First-principles data

an intermediate of the gas-phase ligand exchange ReCl5 + AlI3 → ReCl4I + AlClI2 (triplet, with both the old and the new bonds) was studied in ωB97X-D3(BJ), where its interatomic distance R(Re-Cl) for the bond cleaved during the reaction equals 2.52 angstrom, its Mayer bond order (MBO) of the Re–Cl bond cleaved during the reaction equals 0.52, its interatomic distance R(Al-I) for the bond cleaved during the reaction equals 2.59 angstrom, its Mayer bond order (MBO) of the Al–I bond cleaved during the reaction equals 0.72, its d(Re–I) for the bond formed by the reaction equals 2.77 angstrom and its Re–I Mayer BO (bond made in the reaction) equals 0.69.